First-principles data

According to DFT (LDA), P42/nmc-phase Hf$_{0.5}$Zr$_{0.5}$O$_{2}$ with 3.12% Al and 3.12% Ga cation substitution, compensated by vacancies on 1.56% of the O sites (cell and ions relaxed to zero stress, single Hf$_{15}$Zr$_{15}$AlGaO$_{63}$ SQS cell) (remark: not checked against measurements; the cell is held, and may deform if free) has a mean electronic dielectric constant of 5.30. According to r2SCAN+rVV10, O-deficient, Yb-doped monoclinic HfO$_{2}$ (P21/c), 18.8% of cation sites holding Yb and 4.69% of O sites empty for charge neutrality (cell and ions relaxed to zero stress, single Hf$_{26}$Yb$_{6}$O$_{61}$ SQS cell) (remark: not checked against measurements) has a mean electronic dielectric constant of 4.39. At the r2SCAN+rVV10 level, tetragonal (P42/nmc) HfO2 with Si on 6.25% of the cation sites, with the dopants filling adjacent cation planes in turn, normal to the polar phase's c axis (stress-free, Hf30Si2O64 cell) (remark: not checked against measurements; the tetragonal cell is distorted, and is tetragonal only on average; the cell is held, and may deform if free) shows a mean electronic dielectric constant of 4.64. According to DFT (PBEsol), tetragonal (P42/nmc) ZrO2 with C on 6.25% of the cation sites (stress-free, one quasi-random Zr30C2O64 cell) (remark: not checked against measurements; the tetragonal cell is distorted, and is tetragonal only on average) has a mean electronic dielectric constant of 5.34. According to r2SCAN+rVV10, tetragonal (P42/nmc) ZrO2 with Ca on 3.12% of the cation sites and compensating vacancies on 1.56% of the O sites (clamped to the polar phase's (111) plane at -3% biaxial strain, in its own lowest orientation, one quasi-random Zr31CaO63 cell) (remark: not checked against measurements; the tetragonal cell is distorted, and is tetragonal only on average) has a mean electronic dielectric constant of 4.89. According to hybrid DFT (HSE06), polar orthorhombic (Pca21) Hf0.5Zr0.5O2 with N on 1.56% of the anion sites and F on 1.56% of the anion sites (cell and ions relaxed to zero stress, single Hf$_{16}$Zr$_{16}$O$_{62}$NF SQS cell) (remark: not checked against measurements) has a mean electronic dielectric constant of 4.57. At the DFT (r2SCAN) level, polar orthorhombic (space group No. 29) HfO$_{2}$ co-substituted with Al (6.25% of cation sites) and Si (3.12% of cation sites) plus compensating O-site vacancies (1.56% of O sites) (cell and ions relaxed to zero stress, single Hf$_{29}$Al$_{2}$SiO$_{63}$ SQS cell) (remark: not checked against measurements) shows a mean electronic dielectric constant of 4.56. At the r2SCAN+rVV10 level, oxygen-deficient, lanthanum-doped ZrO$_{2}$ in the polar Pca21 structure (compensating vacancies on 1.56% of O sites, dopants on 6.25% of cation sites and filling adjacent cation layers one by one along the c axis) (σ = 0, Zr$_{30}$La$_{2}$O$_{63}$ supercell) (remark: not checked against measurements) shows a mean electronic dielectric constant of 5.02. According to DFT (PBEsol), polar orthorhombic (Pca21) ZrO2 with Sc on 6.25% of the cation sites and Mo on 3.12% of the cation sites (stress-free, one quasi-random Zr29Sc2MoO64 cell) (remark: not checked against measurements) has a mean electronic dielectric constant of 5.64. At the hybrid DFT (HSE06) level, Hf$_{0.5}$Zr$_{0.5}$O$_{2}$ with the monoclinic P21/c structure and 18.8% cationic substitution by Ge (cell and ions relaxed to zero stress, single Hf$_{13}$Zr$_{13}$Ge$_{6}$O$_{64}$ SQS cell) (remark: not checked against measurements; the monoclinic phase is strongly distorted) shows a mean electronic dielectric constant of 4.30. At the DFT (LDA) level, monoclinic (P21/c) ZrO2 with N on 1.56% of the anion sites and F on 1.56% of the anion sites (stress-free, Zr32O62NF cell) (remark: not checked against measurements) shows a mean electronic dielectric constant of 5.31. According to DFT (LDA), cerium-doped tetragonal HfO$_{2}$ (P42/nmc) at 6.25% cation substitution, dopants stacked in consecutive adjacent cation planes normal to the polar structure's c axis (σ = 0, Hf$_{30}$Ce$_{2}$O$_{64}$ supercell) (remark: not checked against measurements) has a mean electronic dielectric constant of 5.41. At the DFT (LDA) level, the polar Pca2₁ phase of HfO$_{2}$ with 18.8 cat.% Cr and compensating vacancies on 4.69% of O sites (cell and ions relaxed to zero stress, single Hf$_{26}$Cr$_{6}$O$_{61}$ SQS cell) (remark: not checked against measurements) shows a mean electronic dielectric constant of 5.60. According to DFT (PBEsol), P42/nmc-phase Hf$_{0.5}$Zr$_{0.5}$O$_{2}$ (tetragonal) (polar-phase (101) in-plane lattice, ε$_{∥}$ = -3%, this phase in its lowest-energy epitaxial orientation, single quasirandom Hf$_{16}$Zr$_{16}$O$_{64}$ supercell) (remark: not checked against measurements) has a mean electronic dielectric constant of 5.36. According to r2SCAN+rVV10, Pca21-phase ZrO$_{2}$ with Mo on 12.5% and vacancies on 6.25% of the cation sites, the vacancies compensating the dopant charge (cell and ions relaxed to zero stress, single Zr$_{26}$Mo$_{4}$O$_{64}$ SQS cell) (remark: not checked against measurements) has a mean electronic dielectric constant of 5.18. At the DFT (r2SCAN) level, P21/c monoclinic ZrO$_{2}$ with 6.25% La and 6.25% Al cation-site substitution and 3.12% compensating O-site vacancies (cell and ions relaxed to zero stress, single Zr$_{28}$La$_{2}$Al$_{2}$O$_{62}$ SQS cell) (remark: not checked against measurements) shows a mean electronic dielectric constant of 4.71. At the DFT (PBEsol) level, tetragonal (P42/nmc) Hf0.5Zr0.5O2 with S on 6.25% of the anion sites (cell and ions relaxed to zero stress, single Hf$_{16}$Zr$_{16}$O$_{60}$S$_{4}$ SQS cell) (remark: not checked against measurements; the tetragonal cell is distorted, and is tetragonal only on average) shows a mean electronic dielectric constant of 5.73. According to r2SCAN+rVV10, tetragonal P42/nmc ZrO$_{2}$ co-doped with La on 6.25% of cation sites and H on 3.12% of anion sites (cell and ions relaxed to zero stress, single Zr$_{30}$La$_{2}$O$_{62}$H$_{2}$ SQS cell) (remark: not checked against measurements) has a mean electronic dielectric constant of 5.09. At the DFT (r2SCAN) level, the polar Pca2₁ phase of ZrO$_{2}$ with 3.12 cat.% Mn and compensating vacancies on 1.56% of O sites (cell and ions relaxed to zero stress, single Zr$_{31}$MnO$_{63}$ SQS cell) (remark: not checked against measurements) shows a mean electronic dielectric constant of 5.01. At the DFT (PBEsol) level, P21/c monoclinic ZrO$_{2}$ with 3.12% Al and 3.12% Y cation-site substitution and 1.56% compensating O-site vacancies (cell and ions relaxed to zero stress, single Zr$_{30}$AlYO$_{63}$ SQS cell) (remark: not checked against measurements) shows a mean electronic dielectric constant of 5.21. According to DFT (PBEsol), O-deficient, Sr-doped monoclinic Hf$_{0.5}$Zr$_{0.5}$O$_{2}$ (P21/c), 9.38% of cation sites holding Sr and 4.69% of O sites empty for charge neutrality (cell and ions relaxed to zero stress, single Zr$_{15}$Hf$_{14}$Sr$_{3}$O$_{61}$ SQS cell) (remark: not checked against measurements) has a mean electronic dielectric constant of 4.95. According to DFT (r2SCAN), Hf$_{0.5}$Zr$_{0.5}$O$_{2}$ in the tetragonal P42/nmc structure with Lu replacing 6.25% of the cations, charge-balanced by vacancies on 1.56% of the O sites (cell and ions relaxed to zero stress, single Hf$_{15}$Zr$_{15}$Lu$_{2}$O$_{63}$ SQS cell) (remark: not checked against measurements) has a mean electronic dielectric constant of 4.86. According to DFT (PBEsol), tetragonal (P42/nmc) HfO2 with La on 9.38% of the cation sites and P on 9.38% of the cation sites (stress-free, one quasi-random Hf26La3P3O64 cell) (remark: not checked against measurements; the tetragonal cell is distorted, and is tetragonal only on average) has a mean electronic dielectric constant of 4.89. According to DFT (r2SCAN), t-HfO$_{2}$ (space group P42/nmc) with 6.25% Y on cation sites, 1.56% compensating V_O and 3.12% uncompensated V_O, each per O site (cell and ions relaxed to zero stress, single Hf$_{30}$Y$_{2}$O$_{61}$ SQS cell) (remark: not checked against measurements; the tetragonal cell is distorted, and is tetragonal only on average; the cell is held, and may deform if free) has a mean electronic dielectric constant of 4.98. According to DFT (r2SCAN), polar o-HfO$_{2}$ (Pca21) with 12.5% La on the cation sublattice in adjacent-site clusters and 3.12% compensating vacancies on the O sublattice (σ = 0, Hf$_{28}$La$_{4}$O$_{62}$ supercell) (remark: not checked against measurements; the polar phase is strongly distorted) has a mean electronic dielectric constant of 4.62. According to DFT (PBEsol), HfO$_{2}$ in the tetragonal P42/nmc structure with Mn replacing 9.38% of the cations, charge-balanced by vacancies on 4.69% of the O sites (cell and ions relaxed to zero stress, single Hf$_{29}$Mn$_{3}$O$_{61}$ SQS cell) (remark: not checked against measurements; the tetragonal cell is distorted, and is tetragonal only on average) has a mean electronic dielectric constant of 5.18. At the DFT (r2SCAN) level, polar orthorhombic (space group No. 29) Hf$_{0.5}$Zr$_{0.5}$O$_{2}$ co-substituted with Al (12.5% of cation sites) and Ti (6.25% of cation sites) plus compensating O-site vacancies (3.12% of O sites) (cell and ions relaxed to zero stress, single Hf$_{13}$Zr$_{13}$Al$_{4}$Ti$_{2}$O$_{62}$ SQS cell) (remark: not checked against measurements; the polar phase is strongly distorted; a more distorted form of the stress-free polar phase is lower) shows a mean electronic dielectric constant of 4.67. According to r2SCAN+rVV10, P21/c-phase ZrO$_{2}$ with 6.25% of the cation sites taken by Al and 3.12% of the anion sites taken by F (cell and ions relaxed to zero stress, single Zr$_{30}$Al$_{2}$O$_{62}$F$_{2}$ SQS cell) (remark: not checked against measurements) has a mean electronic dielectric constant of 4.72. At the DFT (PBEsol) level, O-deficient, In-doped monoclinic HfO$_{2}$ (P21/c), 12.5% of cation sites holding In and 3.12% of O sites empty for charge neutrality (cell and ions relaxed to zero stress, single Hf$_{28}$In$_{4}$O$_{62}$ SQS cell) (remark: not checked against measurements) shows a mean electronic dielectric constant of 4.86. At the DFT (r2SCAN) level, polar orthorhombic (Pca21) HfO$_{2}$ with 75% Zr on the cation sites, the dopants filling adjacent cation planes in turn, normal to the a axis (σ = 0, Zr$_{24}$Hf$_{8}$O$_{64}$ supercell) (remark: not checked against measurements) shows a mean electronic dielectric constant of 4.96. At the DFT (PBEsol) level, tetragonal (P42/nmc) ZrO2 with Gd on 6.25% of the cation sites and compensating vacancies on 1.56% of the O sites (clamped to the polar phase's (111) plane at +1% biaxial strain, in its own lowest orientation, one quasi-random Zr30Gd2O63 cell) (remark: not checked against measurements) shows a mean electronic dielectric constant of 5.48. At the DFT (r2SCAN) level, monoclinic P21/c Hf$_{0.5}$Zr$_{0.5}$O$_{2}$ co-doped with La (3.12%) and Ta (3.12%) on the cation sublattice (cell and ions relaxed to zero stress, single Hf$_{15}$Zr$_{15}$LaTaO$_{64}$ SQS cell) (remark: not checked against measurements) shows a mean electronic dielectric constant of 4.73.